compound & symmetry & case & functional & remark & result & experimental value \\
\hline
SnSi$_{3}$ & Pmn2$_{1}$, orthorhombic & - & PET-MAD-S 1.6 (machine-learned potential) & - & volume per atom 23.4 Å³/atom & - \\
In$_{2}$AlAsSb$_{2}$ & P3m1, trigonal & +3% (0001) biaxial strain & GGA-PBEsol & without LO-TO splitting & ω$_{max}$(Γ) 304 cm-1 & - \\
Hf$_{2}$ZrSe$_{6}$ & P$\bar{3}$m1, trigonal & - & PBE0 & - & calculated energy gap 1.46 eV & - \\
CuZn$_{3}$O$_{4}$ & Cm, monoclinic & - & MACE-MPA-0 (machine-learned potential) & - & K$_{0}$ 123 GPa & - \\
RbLi4La & P6/mmm & - & GGA-PBEsol & doubtful & minimum optical phonon frequency ω$_{min}$ at the Γ point (imaginary modes negative) -49.68 cm-1 & - \\
GaYN$_{2}$ & P3m1, trigonal & - & PET-OMAD-S (machine-learned potential) & without LO-TO splitting & ω$_{max}$(Γ) 680 cm-1 & - \\
lithium aluminum diselenide & Pna2$_{1}$, orthorhombic & - & WC & doubtful: it includes the strain energy of another functional's geometry & ΔH$_{f}$ -1.07 eV atom⁻¹ & - \\
Al$_{6}$P$_{5}$As & P3m1, trigonal & - & PBE+D3 & - & conduction-band effective mass 0.33 m_e & - \\
Sn$_{4}$SSe$_{2}$Te & Pmm2, orthorhombic & +1% (001) biaxial strain & GGA-PBEsol & - & strain energy 1.468 meV per atom; average in-plane stress (σ$_{xx}$ + σ$_{yy}$)/2 (tensile > 0) 0.989 GPa & - \\
FePt$_{2}$Ni$_{9}$ & P4/mmm, tetragonal & uniaxial strain ε = +1% along [001] & GGA-PBE & - & volume per atom 11.9 Å³/atom & - \\
In$_{2}$FeF$_{4}$ & I4/mmm, tetragonal & - & r²SCAN & - & ΔH$_{f}$ -1.92 eV atom⁻¹ & - \\
TaPtAl$_{2}$ & I4/mmm, tetragonal & at the lattice parameters of TaNiAl$_{2}$ & GGA-PBEsol & - & average distance from each atom to its closest neighbor 2.723 angstrom; average nearest-neighbor distance at the 12-coordinate Pt site 2.733 angstrom & - \\
CdSn$_{5}$Se$_{6}$ & Cmm2, orthorhombic & - & rev-vdW-DF2 & - & calculated energy gap 0.00 eV & - \\
CsTiICl$_{2}$ & P4/mmm, tetragonal & uniaxial strain ε = -0.75% along [100] & revPBE & - & density of states within about 0.2 eV of the Fermi energy 0.827 states/eV per atom; spin polarization around the Fermi energy 100 %; max. atomic spin moment m$_{s}$ 1.823 μB; strain energy 0.076 meV per atom; axial stress under uniaxial loading (tensile positive) -0.184 GPa & - \\
WTiCSi & R3m & - & PET-MAD-S 1.6 (machine-learned potential) & - & K$_{0}$ 202 GPa & - \\
Sb$_{3}$Se$_{4}$Br & C2/m, monoclinic & - & GGA-PBEsol & - & Sb-site bond distance averaged over the first neighbor shell 2.992 angstrom & - \\
MgAg2Au & Fm-3m & - & GGA-PBE & - & ΔH$_{f}$ -0.23 eV atom⁻¹ & - \\
BaSnHf$_{2}$O$_{6}$ & Pmm2, orthorhombic & - & r²SCAN & - & ΔH$_{f}$ -3.25 eV atom⁻¹ & - \\
NbMo2 & P-3m1 & - & r²SCAN & - & ΔH$_{f}$ -0.09 eV atom⁻¹ & - \\
rock-salt PbSe & Fm-3m & -2% uniaxial strain along [111] & HSE06@PBE & - & calculated minimum direct band gap 0.725 eV & unstrained PbSe (rocksalt, Fm-3m): smallest direct gap = 0.29 eV (300 K, direct) \\
CoNiSi$_{2}$ & Pmn2$_{1}$, orthorhombic & +2% equibiaxial strain in (001), other strain components zero & r²SCAN & - & density of states within about 0.2 eV of the Fermi energy 0.325 states/eV per atom & - \\
GeSi3O8 & P-4m2 & - & LAK & doubtful: it includes the strain energy of another functional's geometry & ΔH$_{f}$ -2.67 eV atom⁻¹ & - \\
Au$_{3}$In$_{4}$Sn$_{2}$ & P$\bar{3}$m1, trigonal & ordered P$\bar{3}$m1 structure with 33% unlike-atom pairs & DFT-LDA & - & density of states within about 0.2 eV of the Fermi energy 0.363 states/eV per atom & - \\
Ta2NbC3 & Immm & - & GGA-PBEsol & - & density of states within about 0.2 eV of the Fermi energy 0.314 states/eV per atom & - \\
Sn5CdO6 & Pmm2 & +1% biaxial strain in the (001) plane & r2SCAN+D3(BJ) & doubtful & density of states within about 0.4 eV of the Fermi energy 0.102 states/eV per atom & - \\
K$_{2}$AuAlI$_{6}$ & P4/mmm, tetragonal & - & PET-OMAD-S (machine-learned potential) & - & volume per atom 36.6 Å³/atom & - \\
Sc$_{2}$Ag$_{2}$Sn & P4/mbm, tetragonal & - & PET-OMat-S (machine-learned potential) & - & ΔH$_{f}$ -0.36 eV atom⁻¹ & - \\
In$_{4}$N$_{3}$Cl$_{3}$ & Cm, monoclinic & +1% equibiaxial strain in (001), other strain components zero & GGA-PBEsol & - & average distance from each atom to its closest neighbor 2.224 angstrom; shortest center-to-vertex distance in the Cl coordination polyhedron 2.432 angstrom; distance from Cl to its farthest first-shell neighbor 2.820 angstrom & - \\
HfSSe & R3m, rhombohedral & at the lattice parameters of MoSSe & DFT-LDA & - & density of states within about 0.2 eV of the Fermi energy 0.619 states/eV per atom; mean Fermi speed 3.075 10⁵ m/s & - \\
CoAl$_{4}$ & R$\bar{3}$m, rhombohedral & - & GGA-PBEsol & - & net magnetic moment μ 0.12 μB/atom & - \\
Ba$_{2}$N & R$\bar{3}$m, rhombohedral & - & WC & - & density of states within about 0.2 eV of the Fermi energy 0.668 states/eV per atom; mean Fermi speed 2.806 10⁵ m/s & - \\
CdSnGe$_{2}$O$_{7}$ & C2, monoclinic & uniaxial strain ε = -1% along [100] & r²SCAN & - & directional harmonic mean hole mass ⟨1/m$_{h}$*⟩⁻¹ 2.289 m_e; strain energy 0.624 meV per atom; axial stress under uniaxial loading (tensile positive) -1.392 GPa & - \\